- orthorhombic Ta₂MoO₈ (Cmm2), [010]–[001] shear strain: +2.25%: DFT-PBEsol stress in shear 1.176 GPa
- rock-salt NpAs: PBEsol+SOC magnetization M 1.61 μ_B/atom
- orthorhombic BaCa₃Te₄ (Cmmm): BLYP shear modulus (VRH average) 22.70 GPa, E_Hill 56.51 GPa, Poisson's ratio (Hill) 0.245, longitudinal acoustic velocity (polycrystalline average) 3.953 km s⁻¹, vt (polycrystal) 2.298 km s⁻¹
- tetragonal Cu₂CdHfSe₄ (I4̄2m), +0.5% axial strain in the [001] direction: DFT-HSE06 volume per atom 24.8 Å³ per atom
- hexagonal V₄ZnC₂As (P6̄m2), -0.75% axial strain in the [112̄0] direction: DFT-HSE06 theoretical energy gap 0.00 eV
- rhombohedral Pb₂SSe (R3̄m): PET-OMat-S (machine-learned potential) energy difference ΔE with respect to the Pmn21 phase -3.60 meV/atom
- Na2InBiI6 (R3), -0.5% biaxial strain in the (0001) plane: DFT-PBEsol volume per atom 40.3 Å³ per atom
- monoclinic La₄PdIrSn₈ (Cm): PET-OMat-S (machine-learned potential) shear modulus (VRH average) 28.85 GPa, E_Hill 74.81 GPa, Poisson's ratio (Hill) 0.297, longitudinal acoustic velocity (polycrystalline average) 3.569 km s⁻¹, vt (polycrystal) 1.919 km s⁻¹, elastic Debye temperature θD 211.8 K
- SrCaIr3Rh (R3m): mBEEF average DOS within approximately ±0.4 eV of the Fermi level 0.976 states/eV per atom
- Ti4NbMo3Fe4 (P2/m), at 8 GPa: DFT (LDA) average DOS within approximately ±0.4 eV of the Fermi level 1.075 states/eV per atom
- tetragonal ZnSnBi₂ (P4/mmm): MN15-L (remark: doubtful) average DOS within approximately ±0.2 eV of the Fermi level 0.544 states/eV per atom, mean Fermi velocity ⟨vF⟩ 9.098 10⁵ m/s
- trigonal InSb₄Te₇ (P3̄m1): rev-vdW-DF2 average DOS within approximately ±0.4 eV of the Fermi level 0.276 states/eV per atom